According to PBEsol, the (001) surface of Pt2Mo-type VNi2 in Immm (15.0 Å film) has a surface energy of 3.03 J/m2.
According to HSE06, tetragonal zirconium silicon sulfide in P4/nmm ((001) biaxial strain, ε∥ = -2.4%) has a calculated gap between filled and empty levels of 0.000 eV.
At the PBE+D3(BJ) level, a sheet of MoSSe in Imm2 (1 layer) shows an electron affinity of 3.95 eV.
At the PW91 level, monoclinic Sb₂GaAl₂As₅ in Cm shows a calculated band gap of 0.00 eV.
According to PBEsol, the orthorhombic In₂PtSr (0 0 1) surface in Cmcm (11.8 Å thin film) has a work function of 3.94 eV.
According to PBE, a neutral Al-on-Ga antisite in GaAl3P2As2 in P1 (32-atom cell, from the pure elements) (remark: doubtful: it includes the strain energy of another functional's geometry) has a defect formation energy of -0.37 eV.
At the PBEsol level, tetragonal PbCsBrCl₂ in P4/mmm shows an energy of formation of -1.50 eV/atom.
At the PBE level, the neutral Ga vacancy (V_{Ga}) in orthorhombic ordered In₀.₂₅Ga₀.₂₅Al₀.₅N in Pmm2 (supercell size: 32 atoms) shows a calculated widest gap near the Fermi level of 1.000 eV.